First-principles data

- wurtzite GaN, osmium-for-gallium substitution, charge +2, spin 1/2, about Cs symmetry, nucleus: Ga with 4 N at 1.92 to 2.03 Å, 3.29 Å from the atom with the most spin, mean of 2 alike: PBEsol on HSE06 geometries CQ(⁶⁹Ga) 26.0 MHz, net unpaired spin inside the atomic Voronoi polyhedron 0.009 electrons